DFT results

Crystal  Space group  Theory  Result
ScCo2In  Fm-3m  PBE  magnetic moment 0.00 μB per atom
Fe5Co4Si3  P-3m1  r²SCAN  volume 10.8 Å³ per atom